rhombohedral Li<sub>2</sub>BaMg<sub>2</sub>Si<sub>2</sub> [R-3m], r2SCAN structure | PBEsol + Boltzmann transport with a constant relaxation time (remark: the same calculation in r2SCAN missed its lab check on Hall coefficients for a constant mean free path; it has a gap, or nearly one, in some functional, so may be no metal) | weak-field ordinary Hall coefficient at 295 K with the magnetic field along the a axis: -31.6 ×10⁻¹⁰ m³/C | ordinary part of the weak-field Hall coefficient at 295 K for H//c (R<sub>H</sub> < 0 if electron-like): 22.7 ×10⁻¹⁰ m³/C | low-field ordinary Hall constant at 295 K, averaged over field directions (positive if hole-like): -13.5 ×10⁻¹⁰ m³/C
hexagonal Ba<sub>5</sub>Al<sub>5</sub>Pb [P-6m2], r2SCAN structure | HSE06 + Boltzmann transport with a constant mean free path (remark: the same calculation in r2SCAN missed its lab check) | weak-field ordinary Hall coefficient at 295 K with the magnetic field along the a axis: 11.7 ×10⁻¹⁰ m³/C | ordinary part of the weak-field Hall coefficient at 295 K for H//c (R<sub>H</sub> < 0 if electron-like): -3.72 ×10⁻¹⁰ m³/C | low-field ordinary Hall constant at 295 K, averaged over field directions (positive if hole-like): 6.59 ×10⁻¹⁰ m³/C
B2 YRh [Pm-3m], r2SCAN structure | LAK + Boltzmann transport with a constant mean free path (remark: the same calculation in r2SCAN missed its lab check; the mean Hall coefficient's sign depends on the scattering that is assumed) | initial slope dρ_H/dB of the ordinary Hall resistivity at 295 K (negative if electron-like): 0.286 ×10⁻¹⁰ m³/C
D022 titanium trialuminide [I4/mmm], r2SCAN structure | PBEsol + Boltzmann transport with a constant relaxation time (remark: the same calculation in r2SCAN missed its lab check on Hall coefficients for a constant mean free path; a component's sign depends on the scattering that is assumed) | weak-field ordinary Hall coefficient at 295 K with the magnetic field along the a axis: -0.263 ×10⁻¹⁰ m³/C | ordinary part of the weak-field Hall coefficient at 295 K for H//c (R<sub>H</sub> < 0 if electron-like): 1.26 ×10⁻¹⁰ m³/C | low-field ordinary Hall constant at 295 K, averaged over field directions (positive if hole-like): 0.244 ×10⁻¹⁰ m³/C